Computed values

According to HSE06 with spin–orbit coupling, In₂Ba₂O₅ (P4/mmm) has a S_undoped(900 K) with DOS scattering of -793 μV/K.